First-principles data

HISS gives the (100) surface of KEuPdO3 [C2/m] (6.3 Å film) a calculated band-gap energy of 2.99 eV.
HLE17 predicts that BaPdAg2 [R-3m] has a calculated band-gap energy of 0.00 eV.
HSE06 hybrid DFT predicts that a film with its surfaces parallel to the (10-11) planes of AlP3 (~10 Å thick, outermost Al replaced by In) has a calculated band-gap energy of 0.68 eV.
HSE06 hybrid DFT predicts that CePtIn [P-62m] has a calculated band-gap energy of 0.00 eV. As measured, it has a band gap of 0 eV (a metal, no gap).
HSE06 hybrid DFT predicts that MgInBr3(010) [Pnma] (d_slab = 5.9 Å) has a calculated band-gap energy of 4.17 eV.
HSE06 hybrid DFT predicts that the (010) surface of HfZr3Nb [P-1] (14.0 Å film) has a calculated band-gap energy of 0.00 eV.
N12-SX gives a film with its surfaces parallel to the (10-10) planes of PbSnS2 (around 8 Å thick, {211} surface in the parent cubic setting, substitutional Zn on the outermost Pb sites) a calculated band-gap energy of 1.03 eV.
r2SCAN meta-GGA predicts that AuCu6In2 [C2/m] has a calculated band-gap energy of 0.00 eV.